Simulation summary

Task: estimate the MACE-MPA-0 (machine-learned potential) result for P substituting for O in Ru4Cu3O12 [Im-3] (1 in 24).
Answer: substitution energy E_sub 1.52 eV

Task: estimate the r2SCAN+SOC result for a platinum atom occupying a palladium lattice site (site 2 of 3) in La2Pd4Al3Si [P-4m2] (1 in 16).
Answer: substitution energy E_sub -0.64 eV

Q: What does PET-OMAD-S (machine-learned potential) give for a germanium atom occupying a phosphorus lattice site (site 1 of 2) in B7P2As3Sb2 [R3m] (1 in 6)?
A: The substitution energy E_sub is 1.26 eV.

Task: estimate the DFT-r2SCAN result for Na substituting for Hf in cotunnite HfO2 [Pnma] (1 in 8).
Answer: substitution energy E_sub 11.41 eV

Q: What does MACE-MPA-0+D3(BJ) (machine-learned potential) give for a rhenium atom occupying a gallium lattice site in beta-gallium monosulfide (1 in 16)?
A: The substitution energy E_sub is 3.04 eV.

Q: What does r2SCAN+SOC give for a hafnium atom occupying a palladium lattice site (next to 9 Pd and 5 Ti) in Ti3Pd5 [P4/mmm] (1 in 20) (remark: doubtful: it includes the strain energy of another functional's geometry)?
A: The substitution energy E_sub is 1.69 eV.

Task: estimate the DFT (LDA) result for Mn substituting for Ir in NaMgIrH6 [F-43m] (1 in 4) (remark: doubtful: it includes the strain energy of another functional's geometry).
Answer: substitution energy E_sub 3.16 eV

Task: estimate the SevenNet-l3i5 (machine-learned potential) result for a copper atom occupying a tungsten lattice site in WAl5 [P6322] (1 in 6).
Answer: substitution energy E_sub 1.20 eV

Q: What does DFT-HSE06 give for a chlorine atom occupying a sulfur lattice site in Cu2HgSnS2Se2 [C2] (1 in 8)?
A: The substitution energy E_sub is 0.49 eV.

Task: estimate the DFT-r2SCAN result for a bromine atom occupying a sulfur lattice site in uranium(IV) oxysulfide [P4/nmm] (1 in 8).
Answer: substitution energy E_sub 0.43 eV

Task: estimate the DFT-PBEsol result for a cobalt atom occupying a manganese lattice site in Mn2Al [I4/mmm] (1 in 18).
Answer: substitution energy E_sub 0.27 eV

Q: What does WC give for an oxygen atom occupying a nitrogen lattice site (site 5 of 5) in In4AlN5 [R3m] (1 in 15) (remark: doubtful: it includes the strain energy of another functional's geometry)?
A: The substitution energy E_sub is -2.00 eV.

Task: estimate the MACE-MPA-0 (machine-learned potential) result for a strontium atom occupying a sodium lattice site in elpasolite Cs2NaYbCl6 (1 in 4).
Answer: substitution energy E_sub -5.05 eV

Task: estimate the MACE-MPA-0 (machine-learned potential) result for Sc substituting for Ca in SrCaGaSi [Amm2] (1 in 7).
Answer: substitution energy E_sub 0.35 eV

Q: What does DFT-PBEsol give for a manganese atom occupying a vanadium lattice site in tetragonal scheelite bismuth vanadium tetraoxide (1 in 4)?
A: The substitution energy E_sub is 3.67 eV.

Q: What does DFT-PBEsol give for a ruthenium atom occupying an indium lattice site in cubic indium mononitride (1 in 16) (remark: doubtful)?
A: The substitution energy E_sub is 2.34 eV.

Q: What does DFT-r2SCAN give for a gallium atom occupying a zinc lattice site in Y2CuZnAs2O2 [P-4m2] (1 in 4)?
A: The substitution energy E_sub is -0.13 eV.

Task: estimate the DFT-PBEsol result for a tin atom occupying a zinc lattice site in cubic zinc monosulfide (1 in 16).
Answer: substitution energy E_sub 2.20 eV

Task: estimate the SevenNet-0 (machine-learned potential) result for a tantalum atom occupying a vanadium lattice site (site 2 of 3) in pentavanadium octasulfide [C2/m] (1 in 10).
Answer: substitution energy E_sub -0.47 eV

Task: estimate the DFT-PBEsol result for an iron atom occupying an iridium lattice site in iridium diphosphide [P21/c] (1 in 12).
Answer: substitution energy E_sub 1.04 eV

Task: estimate the DFT-PBEsol result for a selenium atom occupying an iodine lattice site in a sheet of RhClI2 (1 in 16).
Answer: substitution energy E_sub 0.79 eV

Q: What does PET-OMat-S (machine-learned potential) give for Pt substituting for Ir (4-fold site) in La3Ir4P4 [Immm] (1 in 12)?
A: The substitution energy E_sub is 0.16 eV.

Q: What does PET-MAD-S 1.6 (machine-learned potential) give for a germanium atom occupying a gallium lattice site in AgCuGa [P-6m2] (1 in 12)?
A: The substitution energy E_sub is 0.55 eV.

Task: estimate the MS-PBEl result for Ga substituting for Al in antiperovskite La3AlN [Pm-3m] (1 in 8) (remark: doubtful: it includes the strain energy of another functional's geometry).
Answer: substitution energy E_sub -0.31 eV

Task: estimate the DFT-HSE06 result for a titanium atom occupying a tantalum lattice site (next to 10 Co and 2 Rh) in Ta3RhCo8 [P2/m] (1 in 6).
Answer: substitution energy E_sub -0.25 eV

Task: estimate the PET-MAD-S 1.6 (machine-learned potential) result for a tungsten atom occupying a molybdenum lattice site in TaMoS3Te [P2/m] (1 in 4) (remark: doubtful: it includes the strain energy of another functional's geometry).
Answer: substitution energy E_sub 0.25 eV

Q: What does DFT-PBEsol give for Cu substituting for Zn (next to 2 Zn) in Sr3Zn3Ga [P-1] (1 in 12)?
A: The substitution energy E_sub is 0.30 eV.

Q: What does BEEF-vdW give for a palladium atom occupying an iridium lattice site in La2Ir3Ga [R-3m] (1 in 12) (remark: doubtful: it includes the strain energy of another functional's geometry)?
A: The substitution energy E_sub is -0.14 eV.

Task: estimate the PET-OMat-S (machine-learned potential) result for a tin atom occupying an arsenic lattice site (next to 3 Hf and 3 Ta) in HfTa3C2As2 [P3m1] (1 in 8).
Answer: substitution energy E_sub 1.84 eV

Q: What does SCAN+rVV10 give for an iron atom occupying a tantalum lattice site in tantalum disilicide [P3112] (1 in 9) (remark: doubtful: it includes the strain energy of another functional's geometry)?
A: The substitution energy E_sub is 1.88 eV.

Task: estimate the DFT-r2SCAN result for a sulfur atom occupying a phosphorus lattice site in Sr2Pd4PSb3 [P-4m2] (1 in 4).
Answer: substitution energy E_sub -0.44 eV

Q: What does DFT (LDA) give for a lead atom occupying a silicon lattice site in CaIrAl4Si2 [P4/mmm] (1 in 8)?
A: The substitution energy E_sub is 1.19 eV.